| Crystal | Space group | System | Functional | Calculated band gap [eV] |
|---|---|---|---|---|
| V5Mo2 | I4/mmm | - | HSE06 | 0.00 |
| Ti2IrGa3 | R-3m, #166 | using the Hf2IrGa3 cell parameters | HSE06 | 0.00 |